With r²SCAN+rVV10, we obtain for B2 F2 O3 Pb1 (space group P31m, No. 157) a V/N of 10 Å3/atom.